| crystal | system | method | remark | ionization potential [eV] |
|---|---|---|---|---|
| BiSb₃Se₄Te₂ | two-dimensional (2D) nanosheet | PBE | - | 5.51 |
| In₂SeTe | two-dimensional (2D) nanosheet | r2SCAN | doubtful | 5.67 |
| PbSSeSn | two-dimensional (2D) nanosheet, strained +1.5% along both in-plane axes | PW91 | doubtful | 4.80 |
| S₄SnZr | two-dimensional (2D) nanosheet, strained +0.5% along both in-plane axes | PBEsol | - | 6.61 |